DFT results

* IrCa$_{2}$O$_{4}$ in P$\bar{6}$2m: r²SCAN net magnetization 0.0 μB per atom
* Ti$_{4}$Gd$_{2}$O$_{11}$ in C2/c: r²SCAN net magnetization 0.0 μB per atom
* PuK$_{2}$Cs$_{3}$F$_{9}$ in P$\bar{3}$m1: r²SCAN net magnetization 0.3 μB per atom
* UHg$_{2}$TlBr$_{6}$ in Fm$\bar{3}$m: r2SCAN+U net magnetization 0.0 μB per atom
* CoAg$_{3}$Br$_{2}$Cl$_{6}$ in P$\bar{1}$: r2SCAN+U net magnetization 0.3 μB per atom
* PdFe$_{3}$Cu$_{2}$O$_{8}$ in R$\bar{3}$m: r2SCAN+U net magnetization 1.0 μB per atom
* Sc6Mg3O in R-3m: r²SCAN net magnetization 0.4 μB per atom
* C$_{36}$H$_{30}$Br$_{2}$MnO$_{2}$P$_{2}$ in P1: r2SCAN+rVV10 net magnetization 0.1 μB per atom
* CsCe2Se6 in Immm: r2SCAN+rVV10 net magnetization 0.0 μB per atom
* FeHfSc$_{2}$ in Pnma: r²SCAN net magnetization 0.0 μB per atom
* Mn$_{8}$Ge$_{2}$B$_{3}$ in Pmmn: r²SCAN net magnetization 0.0 μB per atom
* antiperovskite PdNi$_{3}$N: r²SCAN net magnetization 0.4 μB per atom
* CrGaPtO$_{6}$ in P4$_{2}$nm: r²SCAN net magnetization 0.1 μB per atom
* NiGd$_{6}$Si$_{2}$S$_{14}$ in P3: r²SCAN net magnetization 0.0 μB per atom
* In$_{4}$Co$_{3}$ in R$\bar{3}$m: r²SCAN net magnetization 0.0 μB per atom
* V$_{2}$CrLiO$_{7}$ in C2: r2SCAN+U net magnetization 0.3 μB per atom
* AuPd$_{2}$AgF$_{8}$ in P$\bar{1}$: r2SCAN+rVV10 net magnetization 0.0 μB per atom
* Cr$_{2}$ScBaO$_{8}$ in P$\bar{3}$m1: r2SCAN+U net magnetization 0.1 μB per atom
* IrNiMg$_{4}$ in P4/mmm: r²SCAN net magnetization 0.0 μB per atom
* BiFeO(AsO4) in P-1: r2SCAN+U net magnetization 0.0 μB per atom
* BaRhV2O8 in P-3: r²SCAN net magnetization 0.0 μB per atom
* C$_{13}$H$_{14}$CuN$_{2}$O$_{6}$ in P$\bar{1}$: r2SCAN+rVV10 net magnetization 0.0 μB per atom
* Ga$_{3}$RhSc$_{2}$ in P6$_{3}$/mmc: r²SCAN net magnetization 0.1 μB per atom
* Al$_{2}$NiFe in P4/mmm: r²SCAN net magnetization 0.0 μB per atom